Calculated properties

MACE-MPA-0 (machine-learned potential) run on B4AlP4As (space group Imm2) finished: heat of formation = -0.27 eV atom⁻¹
PBEsol run on ordered PtGe₀.₅Si₀.₅ (space group Pmn2₁), (001) in-plane biaxial strain of -1.5% finished: mean density of states in a window of roughly ±0.2 eV centred on E_F = 0.241 states/eV per atom
MACE-MPA-0 (machine-learned potential) run on silicon(IV) oxide (space group I4₁/amd) finished: relative energy vs. the I4/mmm polymorph = 256.3 meV/atom
rVV10 run on Ga₂AlB₂N₅ (space group Imm2), (001) in-plane biaxial strain of -3.6%, no out-of-plane cell relaxation finished: E(ε) − E(0) = 41.06 meV/atom, mean in-plane stress σ_∥ (positive = tensile) = -21.69 GPa
SevenNet-l3i5 (machine-learned potential) run on Li₂NbBiO₆ (space group R3̄) finished: average volume per atom = 11.7 Å³ per atom
PET-MAD-S 1.6 (machine-learned potential) run on Al₇InN₄P₄ (space group Cm), (010) in-plane biaxial strain of +3% finished: E(ε) − E(0) = 21.15 meV/atom, mean in-plane stress σ_∥ (positive = tensile) = 7.150 GPa
PBE+D3(BJ) run on InGa₇Se₄S₄ (space group Cm), [010] axis strained uniaxially by -1% (remark: doubtful) finished: lattice parameter a = 32.41 Å
MACE-MPA-0 (machine-learned potential) run on Li₃Cd (space group Fm3̄m) finished: lowest q = 0 optical phonon frequency ν_opt (minus sign if imaginary) = 158.4 cm-1